TiSi3O8 (P3m1, #156), in the GeSi3O8 lattice by PBE => hole effective mass (harmonic mean over directions) 1.498 m0
MgGaAlO4 (Imma) by PBE+D4 => hole effective mass (harmonic mean over directions) 1.647 m0
GeSi2O6 (C2, #5), under biaxial strain of +1% in the (100) plane by AM05 (remark: doubtful) => hole effective mass (harmonic mean over directions) 3.663 m0
cubic LaAlO3 (Pm-3m), -1% biaxial strain in the (111) plane by r²SCAN (remark: doubtful) => hole effective mass (harmonic mean over directions) 0.914 m0
TiSiC2 (P-4m2, #115) by PBEsol => hole effective mass (harmonic mean over directions) 1.176 m0
La2ScAlO6 (P4/mmm), at 4.5 GPa by r²SCAN => hole effective mass (harmonic mean over directions) 0.748 m0
PbSr3F8 (C2/m, #12) by PW91 (remark: doubtful) => hole effective mass (harmonic mean over directions) 5.002 m0
LuYAl2O6 (P4/mmm, #123) by r²SCAN+rVV10 => hole effective mass (harmonic mean over directions) 0.757 m0
Sn4S5Se3 (Cm, #8), uniaxial strain ∥ [010]: +3% by PBE+D3(BJ) => hole effective mass (harmonic mean over directions) 0.684 m0, strain-induced change in total energy 6.198 meV/atom, uniaxial stress (tension positive) 2.744 GPa
GeSi5C6 (P31m, #157) by GFN1-xTB (tight binding) => hole effective mass (harmonic mean over directions) 0.997 m0
SnSi2O6 (C222, #21) by PBEsol (remark: doubtful) => hole effective mass (harmonic mean over directions) 1.918 m0
Mo4S4SeTe3 (Cm), +0.8% biaxial strain in the (100) plane by GLLB-SC (remark: doubtful: the gap is so narrow that the bands may be inverted) => hole effective mass (harmonic mean over directions) 2.001 m0